r²SCAN+rVV10 predicts that the reaction B-N + NH3 → B-NH2 + H-N of one molecule with one B-N bond in sp²-bonded amorphous phase of BN (in the product state for one representative 1.46 Å B–N bond, attacked B initially coordinated by 3 N, leaving N by 3 B at 106° and 128° to that bond) (remark: the glass is a bond-switching model; other bonds change too) has a distance from the attacked B to the leaving N of 3.60 Å, a distance from the attacked B to the molecule's N of 1.44 Å, a distance from the molecule's N to the transferred H of 4.52 Å and a distance from the leaving N to the transferred H of 1.02 Å.
r²SCAN+rVV10 predicts that the reaction B-N + NH3 → B-NH2 + H-N of one molecule with one B-N bond in amorphous SiBCN (hydrogen content 8 at.%, cell composition Si28B24N54C8H10) (at one 1.44 Å bond picked as typical, with the attacked B bonded to 2 N and 1 C, and the leaving N to 2 B and 1 Si at angles of 98° and 129° to the bond, in the product) (remark: the glass is a bond-switching model; the attacked bond doesn't fully break) has a distance from the attacked B to the leaving N of 1.64 Å, a distance from the attacked B to the molecule's N of 1.52 Å, a distance from the molecule's N to the transferred H of 2.43 Å and a distance from the leaving N to the transferred H of 1.03 Å.